C16H15FN4O (P-1); r²SCAN+rVV10 shifted to the HSE06 gap; optical absorption edge at 1 μm⁻¹ (direct transitions only) 3.59 eV; calculated optical absorption onset relative to Eg 0.11 eV; optical absorption edge at 10 μm⁻¹ (direct transitions only) 3.91 eV; α_dir(589 nm) 0.00 per μm; η_max of an ideal 0.5 μm thick solar cell (direct transitions only) 0.9 %
monoclinic GaInLa2O6 (P2_1/c); r²SCAN shifted to the HSE06 gap; optical absorption edge at 1 μm⁻¹ (direct transitions only) 5.11 eV; calculated optical absorption onset relative to Eg 0.22 eV; optical absorption edge at 10 μm⁻¹ (direct transitions only) 5.56 eV; α_dir(589 nm) 0.00 per μm; η_max of an ideal 0.5 μm thick solar cell (direct transitions only) 0.0 %
monoclinic CoZn2Cl6 (C2/c); r²SCAN+U+rVV10 shifted to the HSE06 gap; optical absorption edge at 1 μm⁻¹ (direct transitions only) 4.74 eV; calculated optical absorption onset relative to Eg 0.00 eV; optical absorption edge at 10 μm⁻¹ (direct transitions only) 4.79 eV; α_dir(589 nm) 0.00 per μm; η_max of an ideal 0.5 μm thick solar cell (direct transitions only) 0.0 %
Li2Ge2O5 (Ccc2); r²SCAN shifted to the HSE06 gap; optical absorption edge at 1 μm⁻¹ (direct transitions only) 5.53 eV; calculated optical absorption onset relative to Eg 0.20 eV; optical absorption edge at 10 μm⁻¹ (direct transitions only) 6.50 eV; α_dir(589 nm) 0.00 per μm; η_max of an ideal 0.5 μm thick solar cell (direct transitions only) 0.0 %
LiAg2Br3 (Cc); r²SCAN+rVV10 shifted to the HSE06 gap; optical absorption edge at 1 μm⁻¹ (direct transitions only) 3.30 eV; calculated optical absorption onset relative to Eg 0.08 eV; optical absorption edge at 10 μm⁻¹ (direct transitions only) 4.81 eV; α_dir(589 nm) 0.00 per μm; η_max of an ideal 0.5 μm thick solar cell (direct transitions only) 2.3 %
monoclinic N2H8MgF4 (P2_1/c); r²SCAN+rVV10 shifted to the HSE06 gap; optical absorption edge at 1 μm⁻¹ (direct transitions only) 8.97 eV; calculated optical absorption onset relative to Eg 0.34 eV; optical absorption edge at 10 μm⁻¹ (direct transitions only) 9.51 eV; α_dir(589 nm) 0.00 per μm; η_max of an ideal 0.5 μm thick solar cell (direct transitions only) 0.0 %
monoclinic La2WO10Te2 (C2/c); r²SCAN shifted to the HSE06 gap; optical absorption edge at 1 μm⁻¹ (direct transitions only) 4.87 eV; calculated optical absorption onset relative to Eg 0.04 eV; optical absorption edge at 10 μm⁻¹ (direct transitions only) 5.03 eV; α_dir(589 nm) 0.00 per μm; η_max of an ideal 0.5 μm thick solar cell (direct transitions only) 0.0 %
MnF4 (I41md); r²SCAN+U shifted to the HSE06 gap; optical absorption edge at 1 μm⁻¹ (direct transitions only) 4.12 eV; calculated optical absorption onset relative to Eg 0.19 eV; optical absorption edge at 10 μm⁻¹ (direct transitions only) 4.50 eV; α_dir(589 nm) 0.00 per μm; η_max of an ideal 0.5 μm thick solar cell (direct transitions only) 0.0 %
LiZnPO4·H2O (Pca21); r²SCAN shifted to the HSE06 gap; optical absorption edge at 1 μm⁻¹ (direct transitions only) 7.13 eV; calculated optical absorption onset relative to Eg 0.71 eV; optical absorption edge at 10 μm⁻¹ (direct transitions only) 7.73 eV; α_dir(589 nm) 0.00 per μm; η_max of an ideal 0.5 μm thick solar cell (direct transitions only) 0.0 %
orthorhombic BeLuKSe3 (Cmcm); r²SCAN+rVV10 shifted to the HSE06 gap; optical absorption edge at 1 μm⁻¹ (direct transitions only) 3.12 eV; calculated optical absorption onset relative to Eg 0.18 eV; optical absorption edge at 10 μm⁻¹ (direct transitions only) 3.84 eV; α_dir(589 nm) 0.00 per μm; η_max of an ideal 0.5 μm thick solar cell (direct transitions only) 3.1 %
trigonal YPbCsBr6 (P312); r²SCAN shifted to the HSE06 gap with spin–orbit coupling; optical absorption edge at 1 μm⁻¹ (direct transitions only) 3.95 eV; calculated optical absorption onset relative to Eg 0.01 eV; optical absorption edge at 10 μm⁻¹ (direct transitions only) 4.10 eV; α_dir(589 nm) 0.00 per μm; η_max of an ideal 0.5 μm thick solar cell (direct transitions only) 0.0 %
monoclinic C10H13BiI2O2 (C2/c); r²SCAN shifted to the HSE06 gap with spin–orbit coupling; optical absorption edge at 1 μm⁻¹ (direct transitions only) 3.11 eV; calculated optical absorption onset relative to Eg 0.02 eV; optical absorption edge at 10 μm⁻¹ (direct transitions only) 3.12 eV; α_dir(589 nm) 0.00 per μm; η_max of an ideal 0.5 μm thick solar cell (direct transitions only) 3.3 %